Simulation summary

When Cu2C5NH4SBr in #7 is calculated with r²SCAN, the elastic tensor component C46 is -4.8 GPa.
When BaAu2GeSe2S2 in #5 is calculated with r²SCAN+rVV10 and r²SCAN, the elastic tensor component C46 is -3.9 GPa.